First-principles data

crystal  space group  case  method  remark  result  experimental value
cubic CsKSiH6  F-43m  neutral H self-interstitial, relative to the pure elements, supercell of 72 atoms  HSE  doubtful: it includes the strain energy of another functional's geometry  defect formation enthalpy ΔH_f 1.37 eV  -
LaAu2ZnAl2  C2/m  Cd substituting for Au, 1 in 8  HSE  -  substitution energy E_sub 1.25 eV  -
rhombohedral Ti2In2N  R-3m  -  SG4  doubtful: it includes the strain energy of another functional's geometry  E_form -0.91 eV atom⁻¹  -
2H-SnS2  P-3m1  sheet, 1 layer  PBEsol+D3(BJ)  -  ionization energy 6.79 eV  SnS2 (P-3m1): ionisation energy 6.44 eV (single crystal, 300 K, slight surface contamination, possible band bending, XPS)
orthorhombic BaSc2HfO6  Pmc2_1  substitutional F on the O site (site 3 of 4), x_F = 8.33%  HSE  -  theoretical width of the largest electronic gap close to E_F 5.061 eV; theoretical energy gap between occupied and unoccupied states 0.000 eV  -
monoclinic Bi5SbS3Te6  Cm  nanosheet, 1 monolayer  HSE06+D3(BJ)  -  theoretical direct band gap 1.473 eV; hole conductivity effective mass (directional harmonic mean) 0.355 m_e  -
tetragonal YSc4  I4/mmm  (110) facet, 4.7 Å thin film  HSE  -  DOS near E_F (about ±0.2 eV) 1.276 states/eV per atom  -
monoclinic Ag4Cu3  C2/m  -  r²SCAN  -  theoretical bandgap energy 0.00 eV  -
Ti2MoGe2Si4  C222  (001) surface, 13.1 Å film  r²SCAN  -  DOS near E_F (about ±0.2 eV) 0.631 states/eV per atom  -
YScPd2  Fm-3m  (110) surface, 7.1 Å film  GGA-PBEsol  -  surface energy γ 1.20 J/m^2  -
trigonal U4ReOsAl6  P-3m1  (10-10) facet, 4.5 Å thin film  rVV10  -  WF 3.81 eV  -
orthorhombic BaLaNiO4  Cmcm  -  r²SCAN  -  DOS near E_F (about ±0.4 eV) 0.155 states/eV per atom  -